Simulation summary

With mBEEF, we obtain for Al3NbTi2 [#164] a calculated band gap of 0.00 eV.
With DFT (r2SCAN), we obtain for Br2Fr [#12] a formation energy of -1.48 eV/atom.
With DFT-PBEsol, we obtain for Ti2TaNi [P4/mmm] (remark: doubtful: it relaxed to a cell whose proportions differ from the given one's by over 8%) a lowest optical phonon frequency at Γ (imaginary shown as negative) of 120.0 cm-1.
Calculations on Ca2S5W [#5] with DFT (r2SCAN) yield a mean first-shell distance ⟨R⟩ for the S site of 2.312 Å.
Calculations on InMg7 [#187] with DFT (r2SCAN) yield an average volume per atom of 22.5 A^3/atom.
Calculations on ordered ZrMo0.5W0.5Ge2Si2 [#21] with DFT-PBEsol yield a lowest optical phonon frequency at Γ (imaginary shown as negative) of 73.30 cm-1.
With r²SCAN+rVV10+SOC, we obtain for ordered Ta0.5Nb0.5P [#25] (+1.5% (010) biaxial strain, out-of-plane dimension fixed) a density of electronic states g(E) within roughly 0.2 eV on either side of the Fermi level of 0.099 states/eV per atom, an elastic strain energy of 9.957 meV per atom and an average in-plane stress (σxx + σyy)/2 (tensile > 0) of 6.532 GPa.
Calculations on orthorhombic tridymite (SiO2) [C2221] (-3% uniaxial strain along [001]) with DFT-PBEsol yield an elastic strain energy of 1.956 meV per atom and an axial stress under uniaxial loading (tensile positive) of -1.475 GPa.